dugganite-type Pb₃Zn₃V₂TeO₁₄, aluminum dopant on a lead site, substitution level 1/6 by DFT-r2SCAN => mean distance from the doped site to its 2 nearest neighbours 1.757 Å, change in volume per atom 2.597 %
keatite (SiO₂), fluorine dopant on an oxygen site (site 1 of 3), substitution level 1/24 by DFT-HSE06 (remark: doubtful: the result may have an error that comes from the set-up or the analysis) => mean distance from the doped site to its 2 nearest neighbours 2.051 Å
Ti3InN (Pm-3m), Si substituting for Ti, 1 in 24 by DFT-r2SCAN => mean distance from the doped site to its 2 nearest neighbours 2.031 Å, change in volume per atom 0.174 %
Ca₃InO (Pm3̄m), sodium dopant on a calcium site, 4.17% Na-doped by DFT-r2SCAN (remark: doubtful: the k-mesh, or the interpolation on it, may be too coarse) => mean distance from the doped site to its 2 nearest neighbours 2.552 Å
HgCN₂ (P2₁/c), antimony dopant on a mercury site, substitution level 1/8 by rVV10 (remark: doubtful: a label or description may not fit the structure that was computed) => mean distance from the doped site to its 2 nearest neighbours 2.243 Å
cubic BaZrO₃ (Pm3̄m), phosphorus dopant on an oxygen site, substitution level 1/24 by DFT-r2SCAN => mean distance from the doped site to its 2 nearest neighbours 2.440 Å, change in volume per atom 3.026 %
CuH₆N₂Br (C2/c), lead dopant on a copper site, substitution level 1/4 by r2SCAN+D3(BJ) => mean distance from the doped site to its 2 nearest neighbours 2.645 Å, change in volume per atom 6.583 %